{"formula": "an isolated pair of neutral Si and As atoms", "case": "lowest electronic state found, relative to the separate atoms", "xc": "scalar-relativistic PBE0", "remark": "not checked against measurements", "interaction energy ΔE_int at 0.2 Å [eV]": 8774.7, "interaction energy ΔE_int at 0.25 Å [eV]": 5487.6, "interaction energy ΔE_int at 0.3 Å [eV]": 3569.8, "interaction energy ΔE_int at 0.35 Å [eV]": 2410.4, "interaction energy ΔE_int at 0.4 Å [eV]": 1694.5, "interaction energy ΔE_int at 0.45 Å [eV]": 1235.7}
{"formula": "an isolated pair of neutral S and Y atoms", "case": "lowest electronic state found, relative to the separate atoms", "xc": "scalar-relativistic LDA", "remark": "not checked against measurements", "interaction energy ΔE_int at 0.2 Å [eV]": 11367.6, "interaction energy ΔE_int at 0.25 Å [eV]": 6957.1, "interaction energy ΔE_int at 0.3 Å [eV]": 4537.3, "interaction energy ΔE_int at 0.35 Å [eV]": 3134.5, "interaction energy ΔE_int at 0.4 Å [eV]": 2261.8, "interaction energy ΔE_int at 0.45 Å [eV]": 1643.3}
{"formula": "an isolated pair of neutral Cs and Pb atoms", "case": "lowest electronic state found, relative to the separate atoms", "xc": "scalar-relativistic LDA", "remark": "not checked against measurements; lacks spin-orbit coupling, which matters here", "interaction energy ΔE_int at 1.2 Å [eV]": 167.6, "interaction energy ΔE_int at 1.3 Å [eV]": 113.9, "interaction energy ΔE_int at 1.4 Å [eV]": 78.61, "interaction energy ΔE_int at 1.5 Å [eV]": 54.79, "interaction energy ΔE_int at 1.6 Å [eV]": 38.37, "interaction energy ΔE_int at 1.8 Å [eV]": 18.75}
{"formula": "an isolated pair of neutral Ca and Au atoms", "case": "lowest electronic state found, relative to the separate atoms", "xc": "scalar-relativistic r2SCAN", "remark": "not checked against measurements", "interaction energy ΔE_int at 0.3 Å [eV]": 9004.4, "interaction energy ΔE_int at 0.35 Å [eV]": 6049.0, "interaction energy ΔE_int at 0.4 Å [eV]": 4170.1, "interaction energy ΔE_int at 0.45 Å [eV]": 2944.6, "interaction energy ΔE_int at 0.5 Å [eV]": 2134.9, "interaction energy ΔE_int at 0.6 Å [eV]": 1198.2}
{"formula": "free pair of neutral beryllium and osmium atoms", "case": "lowest-energy state found, with respect to the isolated atoms", "xc": "scalar-relativistic MP2", "remark": "not checked against measurements; lacks spin-orbit coupling, which matters here", "interaction energy ΔE_int at 1.3 Å [eV]": 7.584, "interaction energy ΔE_int at 1.4 Å [eV]": 3.659, "interaction energy ΔE_int at 1.5 Å [eV]": 1.198, "interaction energy ΔE_int at 1.6 Å [eV]": -0.289}
{"formula": "free pair of neutral phosphorus and zinc atoms", "case": "lowest-energy state found, with respect to the isolated atoms", "xc": "scalar-relativistic CCSD(T)", "remark": "not checked against measurements", "interaction energy ΔE_int at 0.2 Å [eV]": 8565.9, "interaction energy ΔE_int at 0.25 Å [eV]": 5359.6, "interaction energy ΔE_int at 0.3 Å [eV]": 3499.8, "interaction energy ΔE_int at 0.35 Å [eV]": 2352.7, "interaction energy ΔE_int at 0.4 Å [eV]": 1635.8, "interaction energy ΔE_int at 0.45 Å [eV]": 1178.9}
{"formula": "an isolated pair of neutral I and W atoms", "case": "lowest electronic state found, relative to the separate atoms", "xc": "scalar-relativistic MP2", "remark": "not checked against measurements", "interaction energy ΔE_int at 0.6 Å [eV]": 2293.5, "interaction energy ΔE_int at 0.7 Å [eV]": 1313.4, "interaction energy ΔE_int at 0.8 Å [eV]": 777.8, "interaction energy ΔE_int at 0.9 Å [eV]": 481.7, "interaction energy ΔE_int at 1 Å [eV]": 308.4, "interaction energy ΔE_int at 1.1 Å [eV]": 200.6}
{"formula": "free pair of neutral nickel and osmium atoms", "case": "lowest-energy state found, with respect to the isolated atoms", "xc": "scalar-relativistic Hartree-Fock", "remark": "not checked against measurements", "interaction energy ΔE_int at 0.35 Å [eV]": 7552.2, "interaction energy ΔE_int at 0.4 Å [eV]": 5092.8, "interaction energy ΔE_int at 0.45 Å [eV]": 3559.3, "interaction energy ΔE_int at 0.5 Å [eV]": 2555.6, "interaction energy ΔE_int at 0.6 Å [eV]": 1363.4, "interaction energy ΔE_int at 0.7 Å [eV]": 735.7}
{"formula": "free pair of neutral hydrogen and rubidium atoms", "case": "lowest-energy state found, with respect to the isolated atoms", "xc": "scalar-relativistic r2SCAN", "remark": "not checked against measurements", "interaction energy ΔE_int at 2 Å [eV]": -1.471}
{"formula": "free pair of neutral lithium and barium atoms", "case": "lowest-energy state found, with respect to the isolated atoms", "xc": "scalar-relativistic MP2", "remark": "not checked against measurements; less sure, as one determinant describes the pair poorly", "interaction energy ΔE_int at 0.5 Å [eV]": 407.0}
{"formula": "an isolated pair of neutral Zn and Ir atoms", "case": "lowest electronic state found, relative to the separate atoms", "xc": "scalar-relativistic ωB97M-V", "remark": "not checked against measurements; lacks spin-orbit coupling, which matters here", "interaction energy ΔE_int at 1 Å [eV]": 168.5, "interaction energy ΔE_int at 1.1 Å [eV]": 105.3, "interaction energy ΔE_int at 1.2 Å [eV]": 66.51, "interaction energy ΔE_int at 1.3 Å [eV]": 42.41, "interaction energy ΔE_int at 1.4 Å [eV]": 26.98, "interaction energy ΔE_int at 1.5 Å [eV]": 16.96}
{"formula": "an isolated pair of neutral Ge and Hg atoms", "case": "lowest electronic state found, relative to the separate atoms", "xc": "scalar-relativistic LDA", "remark": "not checked against measurements", "interaction energy ΔE_int at 0.35 Å [eV]": 8816.2, "interaction energy ΔE_int at 0.4 Å [eV]": 6058.2, "interaction energy ΔE_int at 0.45 Å [eV]": 4279.8, "interaction energy ΔE_int at 0.5 Å [eV]": 3059.4, "interaction energy ΔE_int at 0.6 Å [eV]": 1607.3, "interaction energy ΔE_int at 0.7 Å [eV]": 905.3}